Simulation summary

Q: What does LDA (VWN) give for tetragonal MnFe₂Pt₃ (P4/mmm) (remark: not the ground state)?
A: The density of states within about 0.2 eV of the Fermi energy is 0.999 states/eV per atom, the near-EF spin polarization is -38.52 % and the maximum local spin moment is 3.530 Bohr magnetons.